{"formula": "tetragonal RhCaSiN", "sg": "No. 129", "xc": "r2SCAN", "shear modulus [GPa]": 62.5, "Young's modulus [GPa]": 161, "Poisson ratio": 0.29, "density [g/cm³]": 4.92, "hydrostatic bulk modulus [GPa]": 127, "universal anisotropy index": 0.54}
{"formula": "monoclinic Au₂PdMn₂", "sg": "No. 12", "xc": "r2SCAN", "states at the Fermi level [per eV per atom]": 0.34}
{"formula": "CuSe", "sg": "P63mc", "xc": "HSE06", "calculated band gap [eV]": 0.00}
{"formula": "orthorhombic CuTlSbS₃", "sg": "No. 63", "xc": "r2SCAN", "calculated band gap [eV]": 0.00}